First-principles data

compound & symmetry & system & method & remark & result \\
\hline
clean Ru(0001) surface & - & surface Ru atom (bonded to 9 Ru, and to O of the adsorbate; 0.1 Å above the adsorbate-free surface's top heavy atom; one of 3 alike) beside intact adsorbed RuO4, at a coverage of 0.99/nm² & r²SCAN on r²SCAN+rVV10 geometries & partly dissociated, with a bond stretched by over 18%; at best metastable, as a reacted form is lower & ground-state QTAIM charge of Ru 0.20 e; Bader charge of Ru with the core hole (hole charge included) -0.09 e; max–min spread in initial-state Ru 3d5/2 chemical shifts among like atoms 0.13 eV \\
Ta$_4$N$_3$ & I4/mmm & Ru at the Ta position, ordered alloy, ground-state site among the inequivalent ones & r²SCAN & - & net Bader charge of ruthenium 0.23 e; Ru site moment, m(Ru) 0.0 μ_B; defect relaxation volume -2.4 Å3; minimum Ru-N distance 2.11 Å \\
bare RuAl(110) & - & surface Ru atom (bonded to 6 Al and 4 Ru, and to Ti and I of the adsorbate; 0.1 Å above the adsorbate-free surface's top heavy atom; one of 2 alike) beside reacted TiI4 (split into I3Ti (on Al and Ru) and I (on Al and Ru)), coverage 1.00 per nm² & r²SCAN on r²SCAN+rVV10 geometries & other products may be lower & ground-state QTAIM charge of Ru -1.70 e; Bader charge of Ru with the core hole (hole charge included) -1.55 e \\
MoN & Pnma & Ru migration by the vacancy mechanism, on Mo's site, paired with a vacancy of Mo, axes b < c < a & r²SCAN & - & net Bader charge of the Ru atom in the transition state 0.91 e; Ru magnetic moment at the saddle point 0.03 μ_B; relaxation volume at the saddle point -1.9 Å3; shortest Ru-N interatomic distance at the saddle point 2.15 Å; shortest Ru-Mo interatomic distance at the saddle point 2.70 Å \\
single interstitial Ru atom in a-La$_2$Si$_2$O$_7$ & - & q = 0 e, averaged over the simulation cells & r²SCAN & a learned potential made the glass & q$_{Bader}$(Ru) at the migration saddle 0.24 e; N↑ − N↓ at the saddle point of migration 1 μ_B; nearest-neighbor distance of Ru at the transition state of migration 2.14 Å; E$_{strain}$ of the glass (transition state of migration) 1.03 eV \\
NH$_2$/NH-terminated β-Si$_3$N$_4$(0001) with 6.0 NH$_2$ nm⁻² and 6.0 NH nm⁻² & - & Ru atom (in C5H5Ru; bonded to 5 C, and to 2 N of the surface) of the adsorbed product of the step N-H* + RuCp2 → N-Ru(C5H5)* + CpH, at a coverage of 0.67/nm² & r²SCAN on r²SCAN+rVV10 geometries & the product may have lower forms & ground-state QTAIM charge of Ru 0.67 e; Bader charge of Ru with the core hole (hole charge included) 0.49 e; adsorbate Bader electron gain in the core-hole state (overstates charge transfer) 0.51 \\